First-principles data

dissociative electron ionisation of an isolated Co(CO)3 molecule into Co(CO)2⁺, neutral CO and 2 outgoing electrons | ωB97M-V//ωB97X-D3(BJ) (remark: not checked against measurements; unsure, as CCSD(T) disagrees) | thermochemical onset at 0 K: 7.79 eV
TiSi in Pnma, Si-site vacancy (VSi) | RPBE + transition-state theory with r²SCAN vibrations (remark: the same calculation in r2SCAN missed its lab check on diffusion in compounds) | log10 of the defect diffusion coefficient along the c axis in cm²/s at 300 °C: -24.0
non-crystalline SiCN hydrogenated to 39 at.% H (cell formula Si36N22C28H54), reaction Si-N + CH3OH → Si-OCH3 + H-N of one molecule with one Si-N bond, one representative 1.72 Å bond, attacked Si coordinated by 2 N and 2 C, leaving N by 3 Si at 113° and 121° to that bond | PBE0-D3(BJ) on r²SCAN+rVV10 geometries (remark: barely checked against measurements; the glass is a bond-switching model; probably about 0.2 eV too low, to judge by coupled cluster on molecules; the attacked bond doesn't fully break) | E(TS) − E(free molecule) − E(empty glass): 1.68 eV | transition-state energy above the molecule's lowest state beside the bond: 2.24 eV
(0001)-oriented alpha-quartz SiO2 substrate with 9.7 geminal surface hydroxyls per nm², ordered monolayer of the silanetriol C12H12O3Si (O-H* + R-Si(OH)3 → O-Si(OH)2R* + H2O, R = biphenyl-4-yl), coverage 3.25 molecules nm⁻², 2 per surface cell | r²SCAN+rVV10 on rev-vdW-DF2 geometries (remark: this kind of calculation missed its lab check; such changes were mostly too negative; the silanes aren't cross-linked) | change in work function after coating, taken as the vacuum-level step with band bending neglected: -1.04 eV
an N dangling bond (backed by two Si) near the interface of Si3N4 on Si(001), 0.7 Å into the Si from interface 1 | HSE06 (remark: one site in one model; this method failed its lab check; includes rebonding) | mass-weighted distortion ΔQ (+1/-1): 7.9 amu^½ Å
4H-SiC in P63mc, Na on C's site, 4H polytype, hexagonal (h) C site, charge +3, Na relaxed off the site, like an interstitial beside a vacancy, no free-carrier scattering, 1e20 defects/cm³, averaged over directions | PBEsol (partly with r²SCAN force constants) + T-matrix and Boltzmann transport (remark: the same calculation in r2SCAN missed its lab check on dopants that give free carriers; the defect's scattering is probably a little low; from a small supercell, whose images affect the defect strongly; rough, as a distortion around the defect is nearly unstable) | thermal conductivity (lattice part, 200 K): 183 W m⁻¹ K⁻¹ | thermal conductivity (lattice part, 400 K): 100 W m⁻¹ K⁻¹ | thermal conductivity (lattice part, 600 K): 74.2 W m⁻¹ K⁻¹
diamond cubic Si in Fd-3m, In on Si's site next to interstitial C, charge 0, spin 1/2, about Cs symmetry, nucleus: Si with 4 Si at 2.33 to 2.36 Å, 3.41 Å from the atom with the most spin, mean of 2 alike | PBEsol on HSE06 geometries (remark: sensitive to the k-mesh; the isotropic part lacks core polarization) | A_iso(²⁹Si): -16.1 MHz | A_dip(²⁹Si) (A∥ = A_iso + 2A_dip): -4.40 MHz
Ga–Sc co-doped polar o-phase ZrO2 (Pca2_1) with Ga on 6.25% and Sc on 6.25% of cation sites, compensated by vacancies on 3.12% of O sites, zero stress, single Zr28Ga2Sc2O62 SQS, single domain, axis 1 ∥ long axis, axis 3 ∥ P (fluorite reference) | r²SCAN+rVV10 (remark: not checked against measurements; the polar phase is strongly distorted) | piezoelectric tensor component e31: -1.52 C/m² | piezoelectric tensor component e32: -2.75 C/m² | piezoelectric tensor component e15: -0.13 C/m² | piezoelectric tensor component e24: 0.96 C/m²
amorphous 3:1:1 indium-gallium-zinc oxide, O atom (neighbours In at 2.04 Å (which has 4 O), In at 2.20 Å (5 O), In at 2.36 Å (5 O), In at 2.47 Å (6 O); 2.14 Å from the defect) at an O vacancy (charge +1; the missing O was bonded to 2 In and 1 Ga; nearest metals In at 1.7 Å, Ga at 2.0 Å, In at 2.3 Å, In at 3.0 Å and In at 3.4 Å) | r2SCAN (remark: a learned potential made the glass; it may ionize in a larger cell; this form is never the stable one in HSE06) | s-channel spin population in the atom's projector augmented-wave sphere: 0.007 electrons | p contribution to the atom's net spin in its projector augmented-wave (PAW) sphere: 0.043 electrons
α-Al2O3 in R-3c, pair made of a substitutional Ge impurity at the Al site and a substitutional C impurity at the Al site (GeAl–CAl), charge +2, atom: O with 1 C at 1.30 Å and 1 Al at 2.02 Å, 1.3 Å from the defect | r2SCAN | net Bader charge on O in the ground state: -1.39 e | change in O Bader charge relative to the perfect crystal: 0.29 e
interstitial H near the interface of SiO2 on the polar faces of GaN, 0.1 Å into the amorphous SiO2 from interface 2, the N face, (000-1), of GaN against SiO2, bonded to 1 N at charge +1, bonded to 1 Si at charge -1 | HISS (remark: one site in one model; the same calculation in HSE06 missed its lab check) | thermodynamic charge-state transition energy (+1/-1) from the valence band top of GaN: 3.76 eV
CH3Br adsorbed on the Mo(111) surface | rev-vdW-DF2 | shortest Br-Mo distance (adsorbate Br, surface Mo): 2.74 Å | adsorbate C–H bond length: 1.09 Å | adsorbate C–Br bond length: 2.10 Å
(La, Nb)-codoped t-HfO2 (P42/nmc) with dopants on 12.5% and 12.5% of cation sites, respectively, fully relaxed, single Hf24La4Nb4O64 SQS | HSE06 (remark: the same calculation in r2SCAN+rVV10 missed its lab check; the tetragonal cell is distorted, and is tetragonal only on average) | orientationally averaged static dielectric constant, clamped cell: 28.3 | lowest principal static κ at fixed strain: 19.8 | second-largest principal static permittivity at constant strain: 29.6 | largest principal static dielectric constant at fixed strain: 35.5
SeI + H⁺ + 2e⁻ channel in the electron ionization of gas-phase SeHI | CCSD(T)//ωB97X-D3(BJ) (remark: not checked against measurements) | thermochemical onset at 0 K: 16.54 eV
gaseous HiPr-fmd⁺, doublet, cation of: N,N'-diisopropylformamidine | ωB97X-D3(BJ) | ZPE correction: 6.207 eV
Ge-doped GaN (P63mc, 2.78% of Ga sites substituted, 1.2×10²¹ cm⁻³), neutral dopants arranged periodically, fixed undoped r2SCAN cell, without spin-orbit interaction | TASK on r²SCAN geometries (remark: the same calculation in HSE06 missed its lab check) | EF − EV: 4.213 eV | doping-induced increase in optical bandgap: 1.418 eV | optical (conductivity) effective mass of electrons: 0.446 m_e | ωp (unscreened): 1.94 eV